## Nb2AlC MAX phase, (11-20)-plane biaxial strain: +1%
PBEsol results
density of states within about 0.2 eV of the Fermi energy: 0.405 states/eV per atom
E_strain: 3.122 meV/atom
mean in-plane stress (negative in compression): 3.551 GPa